Calculated properties

amorphous SiO2 film surface with an areal OH density of 4.1/nm², reaction MoF6 → MoF5* + F* at a full inhibitor layer of (dimethylamino)trimethylsilane (bound by SiMe3(NMe2) + H* → SiC3H9* + C2H7N; 2.8 per nm²), less one molecule per cell,, cell footprint 1.45 nm² by r²SCAN+rVV10 (remark: an unconfirmed saddle; one patch of a glass that a learned potential made; the slab has a lower form) → qB(reacting Si, TS) from Bader charge analysis 3.36 e, qB(reacting O, TS) from Bader charge analysis -1.35 e, qB(reacting Mo, TS) from Bader charge analysis 3.16 e, qB(reacting F, TS) from Bader charge analysis -0.83 e